Calculated properties

According to scalar-relativistic r²SCAN, an isolated pair of neutral Ru and Rh atoms (lowest electronic state found) has an energy of the next electron configuration found above the lowest (0.3 Å apart) of 0.16 eV, an energy of the next electron configuration found above the lowest (0.35 Å apart) of 0.30 eV, an energy of the next electron configuration found above the lowest (0.4 Å apart) of 0.48 eV, an energy of the next electron configuration found above the lowest (0.45 Å apart) of 0.73 eV, an energy of the next electron configuration found above the lowest (0.5 Å apart) of 0.67 eV and an energy of the next electron configuration found above the lowest (0.6 Å apart) of 0.02 eV.

According to scalar-relativistic r²SCAN, an isolated pair of neutral Ar and Nb atoms (lowest electronic state found) has an energy of the next electron configuration found above the lowest (0.25 Å apart) of 0.23 eV, an energy of the next electron configuration found above the lowest (0.3 Å apart) of 0.26 eV, an energy of the next electron configuration found above the lowest (0.35 Å apart) of 0.88 eV, an energy of the next electron configuration found above the lowest (0.4 Å apart) of 0.30 eV, an energy of the next electron configuration found above the lowest (0.45 Å apart) of 0.30 eV and an energy of the next electron configuration found above the lowest (0.5 Å apart) of 0.12 eV.

At the scalar-relativistic r²SCAN level, an isolated Be⁰–Ga⁰ atom pair (lowest-energy electronic state found) shows an energy of the next electron configuration found above the lowest (0.6 Å apart) of 0.60 eV, an energy of the next electron configuration found above the lowest (0.7 Å apart) of 0.09 eV, an energy of the next electron configuration found above the lowest (0.8 Å apart) of 0.32 eV, an energy of the next electron configuration found above the lowest (0.9 Å apart) of 0.47 eV, an energy of the next electron configuration found above the lowest (1 Å apart) of 0.65 eV and an energy of the next electron configuration found above the lowest (1.1 Å apart) of 0.87 eV.

At the scalar-relativistic r²SCAN level, an isolated He⁰–La⁰ atom pair (lowest-energy electronic state found) shows an energy of the next electron configuration found above the lowest (2.6 Å apart) of 0.02 eV, an energy of the next electron configuration found above the lowest (2.8 Å apart) of 0.03 eV, an energy of the next electron configuration found above the lowest (3 Å apart) of 0.03 eV and an energy of the next electron configuration found above the lowest (3.25 Å apart) of 0.03 eV.

At the scalar-relativistic r²SCAN level, an isolated Zr⁰–Pb⁰ atom pair (lowest-energy electronic state found) shows an energy of the next electron configuration found above the lowest (0.35 Å apart) of 0.55 eV, an energy of the next electron configuration found above the lowest (0.4 Å apart) of 0.02 eV, an energy of the next electron configuration found above the lowest (0.45 Å apart) of 0.95 eV, an energy of the next electron configuration found above the lowest (0.5 Å apart) of 0.46 eV, an energy of the next electron configuration found above the lowest (0.6 Å apart) of 0.03 eV and an energy of the next electron configuration found above the lowest (0.7 Å apart) of 0.67 eV.

According to scalar-relativistic r²SCAN, an isolated Rb⁰–Lu⁰ atom pair (lowest-energy electronic state found) has an energy of the next electron configuration found above the lowest (1.8 Å apart) of 0.04 eV, an energy of the next electron configuration found above the lowest (2 Å apart) of 0.16 eV, an energy of the next electron configuration found above the lowest (2.2 Å apart) of 0.37 eV, an energy of the next electron configuration found above the lowest (2.4 Å apart) of 0.49 eV, an energy of the next electron configuration found above the lowest (2.6 Å apart) of 0.51 eV and an energy of the next electron configuration found above the lowest (2.8 Å apart) of 0.47 eV.

At the scalar-relativistic r²SCAN level, an isolated pair of neutral Ar and Ni atoms (lowest electronic state found) shows an energy of the next electron configuration found above the lowest (0.25 Å apart) of 0.79 eV, an energy of the next electron configuration found above the lowest (0.45 Å apart) of 0.80 eV, an energy of the next electron configuration found above the lowest (0.5 Å apart) of 0.18 eV, an energy of the next electron configuration found above the lowest (1.8 Å apart) of 0.29 eV, an energy of the next electron configuration found above the lowest (2 Å apart) of 0.08 eV and an energy of the next electron configuration found above the lowest (2.2 Å apart) of 0.18 eV.

According to scalar-relativistic r²SCAN, an isolated H⁰–Ru⁰ atom pair (lowest-energy electronic state found) has an energy of the next electron configuration found above the lowest (0.6 Å apart) of 0.82 eV, an energy of the next electron configuration found above the lowest (0.7 Å apart) of 0.81 eV, an energy of the next electron configuration found above the lowest (0.8 Å apart) of 0.74 eV, an energy of the next electron configuration found above the lowest (0.9 Å apart) of 0.64 eV, an energy of the next electron configuration found above the lowest (1 Å apart) of 0.54 eV and an energy of the next electron configuration found above the lowest (1.1 Å apart) of 0.44 eV.